Simulation summary

BLYP predicts that yttrium oxide (space group P6_3/mmc) has a formation enthalpy of -3.8 eV atom⁻¹. As measured, Y2O3 (Ia-3) has a formation enthalpy of -1908.5 kJ/mol.
r2SCAN predicts that Sc2Zr2Cu (space group I4/mmm) (same cell size and shape as Sc2Zr2Ag) (remark: doubtful) has a ρph(300 K) in the ab plane of 123.4 μΩ·cm, a c-axis resistivity due to electron-phonon scattering at 300 K of 208.0 μΩ·cm, an EPC constant λ of 1.720 and an electron MFP at 300 K of 1.252 nm.
BEEF-vdW predicts that SnSi8C (space group R3m) has a V/N of 20 A^3/atom.
PBEsol gives ScRhZn2Cd2 (space group Imm2) (remark: doubtful: the gap is so narrow that the bands may be inverted) a directionally averaged hole effective mass (harmonic mean) of 0.147 m0.